{"compound": "C", "space_group": "Fd-3m", "system": "Co on C's site at the 30° Shockley partial, Burgers vector 1/6⟨112⟩, line along ⟨110⟩, glide plane (111), core structure: glide set, with its core atoms paired along the line, one defect per 10.1 Å of line", "method": "r2SCAN meta-GGA", "remark": "not checked against measurements", "transition level above the bulk valence band (+1/0, at the core) [eV]": 0.67, "transition level above the bulk valence band (0/-1, at the core) [eV]": 2.15, "transition level above the bulk valence band (+1/0, in the bulk) [eV]": 1.60, "transition level above the bulk valence band (0/-1, in the bulk) [eV]": 2.96, "transition level above the bulk valence band (-1/-2, in the bulk) [eV]": 4.20}